Calculated properties

r2SCAN gives Ti2W2Mn [I4/mmm, no. 139] a plasma frequency of 4.90 eV, a rms Fermi velocity of 3.80 ×10⁵ m/s, a resistivity times mean free path of 8.46 ×10⁻¹⁶ Ω m², a lowest plasma frequency of 3.50 eV, a highest plasma frequency of 5.47 eV and a resistivity times mean free path along best axis of 6.89 ×10⁻¹⁶ Ω m². r2SCAN gives SmScSi [I4/mmm, no. 139] a plasma frequency of 2.19 eV, a rms Fermi velocity of 2.92 ×10⁵ m/s, a resistivity times mean free path of 32.3 ×10⁻¹⁶ Ω m², a lowest plasma frequency of 1.57 eV, a highest plasma frequency of 2.45 eV and a resistivity times mean free path along best axis of 25.9 ×10⁻¹⁶ Ω m². r2SCAN gives LaCo2BC [Cmcm, no. 63] a plasma frequency of 2.25 eV, a rms Fermi velocity of 2.00 ×10⁵ m/s, a resistivity times mean free path of 21.5 ×10⁻¹⁶ Ω m², a lowest plasma frequency of 2.07 eV, a highest plasma frequency of 2.49 eV and a resistivity times mean free path along best axis of 17.1 ×10⁻¹⁶ Ω m². r2SCAN predicts that Ti2MoIn [P4/mmm, no. 123] has a plasma frequency of 3.73 eV, a rms Fermi velocity of 3.75 ×10⁵ m/s, a resistivity times mean free path of 14.6 ×10⁻¹⁶ Ω m², a lowest plasma frequency of 3.49 eV, a highest plasma frequency of 3.85 eV and a resistivity times mean free path along best axis of 14.3 ×10⁻¹⁶ Ω m². r2SCAN predicts that CaY2Al2 [P4/mbm, no. 127] has a plasma frequency of 2.58 eV, a rms Fermi velocity of 3.42 ×10⁵ m/s, a resistivity times mean free path of 27.9 ×10⁻¹⁶ Ω m², a lowest plasma frequency of 1.85 eV, a highest plasma frequency of 3.62 eV and a resistivity times mean free path along best axis of 16.0 ×10⁻¹⁶ Ω m². r2SCAN gives Sc2MgPd9 [P4/mmm, no. 123] a plasma frequency of 4.52 eV, a rms Fermi velocity of 4.01 ×10⁵ m/s, a resistivity times mean free path of 11.5 ×10⁻¹⁶ Ω m², a lowest plasma frequency of 3.72 eV, a highest plasma frequency of 4.86 eV and a resistivity times mean free path along best axis of 10.4 ×10⁻¹⁶ Ω m². r2SCAN predicts that LaMg4Rh2 [P4_2/mnm, no. 136] has a plasma frequency of 3.78 eV, a rms Fermi velocity of 5.66 ×10⁵ m/s, a resistivity times mean free path of 20.6 ×10⁻¹⁶ Ω m², a lowest plasma frequency of 3.59 eV, a highest plasma frequency of 3.87 eV and a resistivity times mean free path along best axis of 19.6 ×10⁻¹⁶ Ω m². r2SCAN gives Ti4GeC2As [P-6m2, no. 187] a plasma frequency of 3.35 eV, a rms Fermi velocity of 4.13 ×10⁵ m/s, a resistivity times mean free path of 19.1 ×10⁻¹⁶ Ω m², a lowest plasma frequency of 2.58 eV, a highest plasma frequency of 3.68 eV and a resistivity times mean free path along best axis of 15.2 ×10⁻¹⁶ Ω m².